Simulation summary

- LiZnP (F-43m): PBE bulk modulus 64 GPa
- GaInS$_{3}$ (R3c): PET-OMAD-S (machine-learned potential) bulk modulus 79 GPa
- WPBr (R3m): PET-OMAD-S+D3(BJ) (machine-learned potential) bulk modulus 69 GPa
- Ti$_{4}$Si$_{3}$Ge (Fmmm): PET-MAD-S 1.6 (machine-learned potential) bulk modulus 130 GPa
- CoFe$_{2}$Mn (P4mm): PET-OMat-S (machine-learned potential) bulk modulus 132 GPa
- SnGe2SeTe2 (P3m1): PET-MAD-S 1.6 (machine-learned potential) bulk modulus 28 GPa
- Ag$_{2}$BrCl (P4/mmm): PBE bulk modulus 40 GPa
- MoWS$_{2}$Se$_{2}$ (Pm): PBE+D3(BJ) bulk modulus 61 GPa
- Al$_{3}$P$_{2}$As (Pmn2$_{1}$): PET-OMAD-S (machine-learned potential) bulk modulus 78 GPa
- PtPdS$_{2}$ (Pmm2): PET-OMAD-S (machine-learned potential) bulk modulus 116 GPa
- Fe$_{2}$GeSi (P2$_{1}$): PET-OMat-S (machine-learned potential) bulk modulus 176 GPa
- Al$_{3}$In$_{2}$P$_{5}$ (Imm2): PBEsol bulk modulus 78 GPa
- KRb2Au3Sb2 (R-3m): PBEsol bulk modulus 20 GPa
- Sc$_{2}$YN$_{3}$ (Immm): PET-MAD-S 1.6 (machine-learned potential) bulk modulus 172 GPa
- TaK$_{2}$AsO$_{6}$ (Fm-3m): MACE-MPA-0 (machine-learned potential) bulk modulus 161 GPa
- InGa3Sb4 (Amm2): PET-OMAD-S (machine-learned potential) bulk modulus 47 GPa